Simulation summary

| formula | space group | system | theory | remark | result |
|---|---|---|---|---|---|
| wurtzite aluminum phosphide(11-20) | - | film thickness 5.8 Å | HSE06@PBE | - | electron affinity χ 4.23 eV |
| Al2 As3 Ga1 In3 P3(010) | Cm | film thickness 18.4 Å | MS2 | - | E_vac − E_VBM 5.40 eV |
| potarite (PdHg) | P4/mmm | (110) surface, film thickness 12.7 Å | GGA-PBE | doubtful: it includes the strain energy of another functional's geometry | E_surf 0.62 J/m2 |
| Li1 S6 Ti3 | P-3m1 | neutral vacancy on the sulfur sublattice (site 3 of 3), 40-atom supercell | PBE+D3(BJ) | - | electronic density of states near the Fermi level (within about 0.4 eV) 0.456 states/eV per atom |